Computed values

According to r2SCAN, U2Ni12P7 in P-6, #174 has a density of 8.96 g/cc, an E_hull (compound itself excluded from the hull) of 13 meV per atom, a cohesive energy of 5.01 eV per atom and a DOS at the Fermi level of 0.80 per eV per atom.

At the PBE level, La3Zr2SbSe2 in P4/mmm, #123 shows a density of 6.64 g/cc, an E_hull (compound itself excluded from the hull) of 157 meV per atom, a cohesive energy of 5.29 eV per atom and a DOS at the Fermi level of 0.84 per eV per atom.

At the rev-vdW-DF2 level, Lu4CO2Se2 in R-3m shows a density of 9.62 g/cc.

At the PBE level, CsAuI2Cl in I4/mmm, #139 shows a density of 5.00 g/cc, an E_hull (compound itself excluded from the hull) of -2 meV per atom and a cohesive energy of 2.42 eV per atom.

At the r2SCAN level, RbMn2P2 in I4/mmm, #139 shows a density of 3.81 g/cc, a cohesive energy of 3.47 eV per atom and a DOS at the Fermi level of 0.458 per eV per atom.

According to r2SCAN+rVV10, BiIr2SbS2 in P21, #4 has a density of 11.35 g/cc, an E_hull (compound itself excluded from the hull) of 6 meV per atom and a cohesive energy of 4.92 eV per atom.

At the r2SCAN level, RhO(OH) in P212121, #19 shows a density of 6.89 g/cc and a cohesive energy of 4.38 eV per atom.

At the r2SCAN level, MoB2O6 in P2, #3 shows a density of 3.13 g/cc, an E_hull (compound itself excluded from the hull) of 41 meV per atom and a cohesive energy of 6.19 eV per atom.